Calculated properties

compound; symmetry; case; theory; lattice constant a [Å]; lattice constant b [Å]; lattice constant c [Å]; density [g/cm³]; mean distance to the nearest neighbour [Å]; shortest distance from Fe to its first shell of neighbours [Å]
Co2 Fe2 Mn3; Fmmm, No. 69; at 1.5 gigapascals; r²SCAN; 2.970; 4.167; 28.62; 7.396; 2.454; 2.405